First-principles data

- hexagonal AsGaHNa in P6_3mc, hexagonal: DSH calculated band gap 2.57 eV
- monoclinic H8SeSr8Te3 in C2/m, monoclinic: DFT-HSE06 calculated band gap 2.48 eV
- SrCaPd2Ga4Si2 in C2: optB88-vdW calculated band gap 0.00 eV
- hexagonal CuGeNi6 in P-6m2, hexagonal: DFT-PBEsol calculated band gap 0.00 eV
- trigonal Al2LaO6Sc in P-3m1, trigonal, +1.5% uniaxial strain along [11-20], other dimensions held: GW (G₀W₀@r²SCAN) calculated band gap 5.31 eV
- Bi2Ge2S5, nanosheet, on the lattice of Ge2Bi2Se5: HSE12s calculated band gap 0.76 eV
- Fe6GaAl5 in Cmmm, no spin: DFT-PBEsol calculated band gap 0.00 eV
- tetragonal Bi3O2S3 in I4/mmm, tetragonal, at 4 GPa: r²SCAN+D3(BJ) calculated band gap 0.30 eV
- orthorhombic GaHg2RbTe4 in I222, orthorhombic, on the lattice of RbHg2InTe4: DFT-HSE06 calculated band gap 1.99 eV
- rhombohedral AgAl4 in R-3m, rhombohedral: vdW-DF3-opt2 calculated band gap 0.00 eV
- tetragonal Au3Sn in I4/mmm, tetragonal: DFT-HSE06 calculated band gap 0.00 eV
- trigonal HfSe4Te2W2 in P3m1, trigonal: rVV10 calculated band gap 0.00 eV
- tetragonal CoMn2Ni3W6 in P4mm, tetragonal: PBEsol+DMFT calculated band gap 0.00 eV
- trigonal PtSe6SnZr in P3m1, trigonal: r²SCAN-L calculated band gap 0.30 eV
- monoclinic ordered Ta0.5Nb1.5RuSi2 in Cm, monoclinic: r²SCAN+rVV10 calculated band gap 0.00 eV
- triclinic C6H6BIO2 in P-1, triclinic: HSE06+D3 calculated band gap 4.46 eV
- C10H12Cl2AuN4O2 in P-1: DFT-r2SCAN (remark: doubtful: a missing or small moment may come from starting with too little spin, or none) calculated band gap 0.00 eV
- cubic AgCl6LaRb2 in Fm-3m, cubic, +1.5% biaxial strain in the (110) plane: DFT-r2SCAN calculated band gap 3.93 eV
- rhombohedral Al2Hf5N3 in R-3m, rhombohedral, -1% uniaxial strain along [11-20]: DFT-PBEsol calculated band gap 0.00 eV
- tetragonal AsCdNaO4 in I-4, tetragonal: DFT-r2SCAN calculated band gap 2.94 eV
- C2HgN2 in I-42d, at 2 GPa: HSE06+D3 calculated band gap 6.04 eV
- trigonal STe3VW in P3m1, trigonal, spins alternating (0001) planes: r²SCAN+rVV10 calculated band gap 0.00 eV
- trigonal ordered In0.5Al0.5WO4 in P-3m1, trigonal: PBEsol0 calculated band gap 6.03 eV
- Cu3Au-type Ir3Nb: MS2 calculated band gap 0.00 eV
- orthorhombic AuCsHgSe2 in Cmme, orthorhombic, on the lattice of CsAuHgS2: evGW@r²SCAN calculated band gap 2.47 eV
- Sr2FeIr4Ge3 in P-4m2: LDA+SOC calculated band gap 0.00 eV
- trigonal C5CrSi3W in P3m1, trigonal: DFT-PBEsol calculated band gap 0.00 eV
- Al3BAs3Sb in Amm2, -2% uniaxial strain along [001]: r²SCANh calculated band gap 1.49 eV
- orthorhombic NiO8Pb2Pd in Imm2, orthorhombic: DFT-HSE06 (remark: doubtful) calculated band gap 1.01 eV
- monoclinic BaGd2Te3 in C2/m, monoclinic: DFT-HSE06 calculated band gap 0.00 eV
- hexagonal Ge3Sc in P6_3/mmc, hexagonal: PBEsol+SOC calculated band gap 0.00 eV
- monoclinic Cu2Se5Sr2Zr in C2/m, monoclinic, +1.5% uniaxial strain along [010]: DFT-HSE06 calculated band gap 0.73 eV